Calculated properties

[TM] SnMgRbCs [No. 38], As substitutional on Sn (site 1 of 2), substitution level 1/8 (remark: doubtful: it includes the strain energy of another functional's geometry): substitution energy = -0.74 eV
[HSE06] InZn7Ca2 [No. 115]: density of states within about 0.4 eV of the Fermi level = 0.390 states/eV per atom
[HSE06] calcium fluoride [No. 225], Co substitutional on Ca, substitution level 1/8: calculated gap between filled and empty levels = 6.145 eV, net spin moment of the cell = 3 μB, largest spin moment on one atom = 2.761 μB
[sX-LDA] Pb2SrTe3(11-20) surface [No. 164], 4.6 Å thick layer: calculated smallest direct gap = 2.340 eV
[r2SCAN] rutile ruthenium dioxide, S substitutional on O, substitution level 1/16: density of states within about 0.4 eV of the Fermi level = 0.577 states/eV per atom
[PBEsol] Y3IrAg2 [P-3m1], (10-10) surface, 17.1 Å film: work function = 3.35 eV
[SOGGA] AgCdAu6Mn [No. 8] (remark: doubtful: it includes the strain energy of another functional's geometry): energy of mixing from MnAu6Ag2 and MnAu6Cd2 in the C2/m structure = -9.237 meV/atom
[SevenNet-l3i5 (machine-learned potential)] ordered Zn0.25Cd0.25Hg0.5S0.75Se0.25 [No. 6]: transverse speed of sound in a polycrystal = 1.621 km/s, elastic Debye temperature = 183.7 K
[LDA] ZnRh2Mo(110) surface [No. 123], 5.9 Å thick layer (remark: doubtful: it includes the strain energy of another functional's geometry): surface energy = 2.80 J/m²
[HSE06] Nb11Ta, film with its surfaces parallel to the (001) planes, ~15 Å thick, outermost Nb replaced by Ti: work function = 3.31 eV
[SevenNet-0 (machine-learned potential)] NdO2 [C2/m]: volume = 14.8 Å³ per atom
[r2SCAN] SrPt4As6 [C2/c], Sn substituting for As (site 2 of 3), 1 in 24: lattice constant a = 8.674 Å, lattice constant b = 8.395 Å, lattice constant c = 12.10 Å, mean distance from the doped site to its 4 nearest neighbours = 2.594 Å, change in volume per atom = 1.091 %
[MACE-MPA-0 (machine-learned potential)] Mg5Cd3S8 [P-4], Au substituting for Cd (site 1 of 2), 1 in 6: substitution energy = 1.93 eV
[PBEsol] ordered Ga0.2Al0.8As0.4Sb0.6 [No. 8]: median energy of the optical transitions = 3.624 eV
[PBEsol] InSiO3 [No. 162]: median energy of the optical transitions = 8.439 eV
[HSE06] Bi2Mg2Ba [No. 69]: lattice constant a = 4.637 Å, lattice constant c = 15.04 Å, density = 6.202 g/cm³, mean distance to the nearest neighbour = 3.125 Å, mean distance from Ba to its 8 nearest neighbours = 3.803 Å [experimental value: Bi2Mg2Ba (Al2CaSi2 type, P-3m1): density = 5.95 g/cm³ (X-ray density)]
[rMS-RPBEl] InPd2Sb [No. 187], Si substitutional on Sb, substitution level 1/8: substitution energy = 0.56 eV
[PBEsol] KZnP, (11-20) film, about 8 Å thick, with Rb for the outermost K: calculated smallest direct gap = 1.308 eV
[PBEsol] GaFeZr4 [No. 124]: energy of formation = -0.32 eV per atom
[AM05] Pd3Ti3Ge2Si(10-10) surface [No. 189], 5.7 Å thick layer: work function = 3.45 eV
[HSE06] SnPd2BaSb [No. 129], neutral Ba vacancy, relative to the pure elements, supercell of 30 atoms (remark: doubtful: it includes the strain energy of another functional's geometry): defect formation energy = 4.03 eV
[PBEsol] NiMg4O5 [No. 12]: elastic Debye temperature = 825.7 K
[PET-MAD-S 1.6 (machine-learned potential)] GaBa5(110) surface [No. 123], 5.8 Å thick layer: surface energy = 0.32 J/m²
[HSE06] scandium(III) telluride(11-20) surface [No. 148], 7.0 Å thick layer: surface energy = 0.50 J/m²